Computed values

Crystal & System & Method & Shortest interfacial N-Ta bond, adsorbate N to substrate Ta [Å] \\
\hline
NH$_2$ on clean Ta(110) & adsorbed as the whole molecule, 0.81 per square nanometre & vdW-DF2 & 2.30 \\